r2SCAN gives O-site C in monoclinic HfO2 (on the O site with 4 Hf neighbours at a mean 2.20 Å, net spin 0 μB at charge 0 and 1 μB at charge -1) (remark: one charge is never the lowest (negative U); the spin is unsure; a lower electronic state was found; from an extrapolated curve; such values missed their lab check) a Franck–Condon relaxation energy in charge state -1 after a vertical transition from charge state 0 of 3.33 eV.